First-principles data

PBEsol gives Au_{Cu} in CaCu2O3 [Pmmn] (sublattice concentration 1/16) an energy of substitution of 1.3 eV.
HSE06 predicts that Ag_{Rh} in ScRh2Ni [P4/mmm] (sublattice concentration 1/16) (remark: doubtful: it includes the strain energy of another functional's geometry) has an energy of substitution of 1.0 eV.
r²SCAN+rVV10 gives Zn_{Ge} in orthorhombic CuGeO3 (sublattice concentration 1/8) (remark: not the ground state) an energy of substitution of 2.6 eV.
PET-OMat-S+D3(BJ) (machine-learned potential) gives Hg substituting for In (site 7 of 8) in In8P4As3Sb [Cm] (1 in 16) an energy of substitution of 0.9 eV.
r²SCAN gives Cs_{Rb} in vacancy-ordered double perovskite Rb2PtCl6 (sublattice concentration 1/8) an energy of substitution of -0.1 eV.
PBEsol gives As_{Au} in B11 TiAu [P4/nmm] (sublattice concentration 1/16) an energy of substitution of 0.1 eV.
r²SCAN+rVV10 gives As_{P} in LaPd5P [P4/mmm] (sublattice concentration 1/4) an energy of substitution of 0.3 eV.
HSE06 gives Al_{Zn} (4-fold site) in CrZnSF5 [P1] (sublattice concentration 1/4) an energy of substitution of -3.7 eV.